DFT results

At the DFT (PBEsol) level, a (110)-oriented surface of SnGe in F-43m, #216 (d_slab = 6.5 Å, hydrogen termination) shows a surface formation energy with respect to the bulk and H2 molecules of 0.429 J/m².
According to SevenNet-0 (machine-learned potential), Cu2TlTe2 in I4/mmm, #139 has a cell volume per atom of 25.1 Å^3/atom.
At the WC level, LaLuY2O6 in P3m1 shows a hole conductivity effective mass (directional harmonic mean) of 1.232 m₀.
At the DFT (PBEsol) level, C substituting for N in CrN in I4/mmm (1 in 16) shows a total magnetic moment per cell of 2.27 Bohr magnetons and a maximum spin magnetic moment on a single atom of 2.162 Bohr magnetons.
At the optB88-vdW level, the (010) surface of CoPtGeSi in Pmc21 (18.1 Å film) shows a work function of 4.61 eV.
According to DFT (r2SCAN), the point defect H_i^0 in SiGe in Imm2, #44 (supercell of 32 atoms, under germanium-rich conditions) (remark: doubtful: it includes the strain energy of another functional's geometry) has a ΔEf of 1.22 eV.
At the DFT (PBE) level, a (11-20)-oriented surface of α-GeTe in R3m, #160 (film thickness 12.7 Å) shows a surface energy of 0.23 J/m².
According to PET-OMat-S (machine-learned potential), Ti7C2N5 in C2/m, #12 has a cell volume per atom of 9.8 Å^3/atom.
At the DFT (r2SCAN) level, a (100)-oriented surface of Mn2RuPtP2 in Pmn21, #31 (film thickness 5.4 Å) (remark: doubtful: it includes the strain energy of another functional's geometry) shows a surface energy of 1.56 J/m².
According to DFT (PBE), TiWRu2 in P4/mmm has a DOS near EF (about ±0.2 eV) of 0.741 states/eV per atom and an average vF of 4.350 10⁵ m/s.
At the DFT (PBE) level, a (11-20)-oriented surface of TlBi2 in P6/mmm, #191 (film thickness 14.4 Å) (remark: doubtful) shows a DOS near EF (about ±0.2 eV) of 0.438 states/eV per atom.
According to DFT (PBEsol), a (111) film of Co (about 10 Å thick, with Fe for the outermost Co) has an average nearest-neighbor distance of 2.444 Å, a height difference Δz between the highest and lowest atoms of 8.061 Å and a distance from a substituted site to the nearest host atom in the film of 2.481 Å.
At the DFT (PBEsol) level, Ga2NP in Pmn21, #31 shows a cell length a of 3.483 Å, a lattice constant b of 6.156 Å, a c-axis length of 5.699 Å, a theoretical density of 5.013 g cm⁻³, an average nearest-neighbor distance of 2.054 Å and a mean nearest-neighbor distance dNN(Ga) of 1.990 Å.
At the rev-vdW-DF2 level, a sheet of Ge2SSe in Pmc21 (1 layer) shows an average nearest-neighbor distance of 2.468 Å, a height difference Δz between the highest and lowest atoms of 2.504 Å, a cell length a of 3.832 Å and a lattice constant b of 4.283 Å.
At the MACE-MPA-0 (machine-learned potential) level, the point defect v_Pd^0 in PdTe2 in P-3m1, #164 (supercell of 27 atoms, under tellurium-rich conditions) shows a ΔEf of 0.24 eV.
At the DFT (PBE) level, the point defect Pb_In in tetragonal AgInSe2 (site fraction 1/8) shows a cell length a of 6.217 Å, a c-axis length of 12.06 Å, a mean dopant–neighbour distance over the 4 closest atoms of 2.816 Å and an atomic volume change ΔΩ/Ω0 of 1.317 %.
At the DFT (PBE) level, a (110)-oriented surface of Cr3Si in Fm-3m, #225 (film thickness 6.0 Å) (remark: doubtful) shows a DOS near EF (about ±0.2 eV) of 0.824 states/eV per atom, a spin polarisation of the electronic states near the Fermi level of 6.61 % and a maximum spin magnetic moment on a single atom of 2.108 Bohr magnetons.
At the DFT (PBEsol) level, a (0001)-oriented surface of beta-Si3N4 (film thickness 7.3 Å) shows an ionization potential (IP) of 5.82 eV.
According to DFT (PBEsol), a (001)-oriented surface of HfTiO4 in P-421m, #113 (film thickness 12.3 Å) has a surface energy of 1.83 J/m².
Measurements on Mn3Ir (L12 (AuCu3 type), Pm-3m) find a density of 11070 kg/m³. According to DFT (PBEsol), Mn3Ir in P63/mmc, #194 has a cell length a of 5.115 Å, a c-axis length of 4.006 Å, a theoretical density of 13.07 g cm⁻³, an average nearest-neighbor distance of 2.443 Å and a shortest interatomic contact of 2.411 Å.
At the DFT (PBEsol) level, In3GaP4 in Pm, #6 shows a cell volume per atom of 24.0 Å^3/atom.
According to DFT (PBE), the point defect In_Al in fcc Al (12.5% In-doped) has a DOS near EF (about ±0.4 eV) of 0.413 states/eV per atom.
According to DFT (PBEsol), the point defect N_i^0 in HfN in P63/mmc, #194 (supercell of 36 atoms, under nitrogen-rich conditions) has a ΔEf of 3.00 eV.
According to DFT (PBEsol), a (100)-oriented surface of IrPdGe in P4/nmm, #129 (film thickness 3.8 Å) has a DOS near EF (about ±0.2 eV) of 0.906 states/eV per atom.